Computed values

* CdNiCl4 [C2/m, No. 12], -2.4% strain applied along the [010] axis: rVV10 (remark: without LO-TO splitting) maximum zone-center phonon frequency (no LO-TO splitting) 244 cm^-1
* SnBiSbTe4, sheet, -1.5% biaxial strain in its plane: PBE mean nearest-neighbor separation 3.088 Å, vertical height h between the lowest and highest atoms 11.38 Å, shortest Bi–neighbor distance in the first coordination shell 3.060 Å, longest center-to-vertex distance in the Bi coordination polyhedron 3.284 Å